Q: What does HSE06 give for La12PdAuIn4 (P-62m)?
A: The ΔE_f is -0.49 eV per atom.

Q: What does vdW-DF2 give for Zr6SiSb2 (P-62m) (remark: doubtful: it includes the strain energy of another functional's geometry)?
A: The ΔE_f is -0.45 eV per atom.

Q: What does PBEsol give for a neutral Au vacancy in AuInSn (P63mc) (24-atom cell)?
A: The N(E) within ~0.4 eV of E_F is 0.412 states/eV per atom.

Q: What does r²SCAN give for a neutral H interstitial in Ru6Pt (C2/m) (35-atom cell, Ru-rich)?
A: The ΔE_f is 0.19 eV.

Q: What does PBEsol give for a B substitutional on C (site 1 of 3) in Zr6C5O (C2/m) (1 in 20)?
A: The N(E) within ~0.4 eV of E_F is 0.218 states/eV per atom.

Task: estimate the N12-SX result for a (1 0 0)-oriented surface of Cs2MgSnTe4 (I-42m) (9.0 Å film) (remark: doubtful: it includes the strain energy of another functional's geometry).
Answer: surface energy per unit area 0.15 J/m²

Q: What does HSEsol give for a (0 1 0)-oriented surface of BaScCuSe3 (P2_1/m) (8.0 Å film)?
A: The calculated band gap E_g is 2.60 eV.

Task: estimate the PBEsol result for a (1 0 0)-oriented surface of DyAu2Al2 (P4/nmm) (4.3 Å film).
Answer: net magnetization 0.91 μB/atom

Task: estimate the PBEsol result for YScTa2Ir4Sb2P2 (Pm).
Answer: ΔE_f -0.72 eV per atom

Q: What does rMS-RPBEl give for a neutral N interstitial in Ba4SrIn6 (P-6m2) (33-atom cell)?
A: The N(E) within ~0.4 eV of E_F is 0.625 states/eV per atom.

Q: What does HSE06 give for a (10-10)-oriented surface of Rh2Ni (P-3m1) (9.1 Å film) (remark: doubtful: the run may have ended in a false, metastable or unconverged electronic or spin state)?
A: The net magnetization is 0.73 μB/atom.

Q: What does LDA give for neutral Ti on the Sr site in SrCuTiH6 (F-43m) (36-atom cell, from the pure elements) (remark: doubtful: it includes the strain energy of another functional's geometry)?
A: The ΔE_f is 1.83 eV.

Q: What does r2SCAN+rVV10 give for a neutral Pt vacancy (next to 3 Ni and 9 Pt) in CoPt2Ni2 (R3m) (35-atom cell, from the pure elements) (remark: doubtful: it includes the strain energy of another functional's geometry)?
A: The ΔE_f is 1.36 eV.

Task: estimate the r²SCAN result for neutral Zr on the Pb site in Zr5Pb3Se (P6_3/mcm) (36-atom cell).
Answer: N(E) within ~0.4 eV of E_F 0.535 states/eV per atom

Task: estimate the r2SCAN+rVV10 result for a (0001)-oriented surface of Bi3Se3O (P6_3/m) (15.1 Å film).
Answer: N(E) within ~0.2 eV of E_F 0.404 states/eV per atom

Task: estimate the HSE06+D3(BJ) result for Hf2SnS2Se4 (P3m1).
Answer: calculated largest E_g near the Fermi energy 0.937 eV and calculated electronic gap between occupied and empty levels 0.937 eV